crystal & symmetry & case & theory & remark & mean atomic volume [Å3/atom] \\
\hline
γ-germanium(IV) nitride & Fd$\bar{3}$m & P = 10 GPa & MACE-MPA-0 (machine-learned potential) & - & 9.8 \\
rubidium gold silicide RbAu$_3$Si & R3m & +1% equibiaxial strain in (11$\bar{2}$0) & DFT-PBEsol & - & 22.9 \\
rhodium phosphide Rh$_3$P$_2$ & P$\bar{4}$m2 & - & BEEF-vdW & - & 14.2 \\
CaLa2Te3 & P-3m1 & - & DFT-r2SCAN & - & 33.7 \\
Rb2V2Br5Cl & Amm2 & - & DFT-HSE06 & not the ground state & 31.4 \\
Ru$_2$La$_2$GeSi & P4mm & P = 4 GPa & r2SCAN+SOC & - & 20.8 \\
lithium nickel silicide LiNi$_2$Si & Fm$\bar{3}$m & - & r2SCAN+rVV10 & - & 10.3 \\
boron subarsenide (B$_6$As) & - & - & DFT-r2SCAN & - & 9.2 \\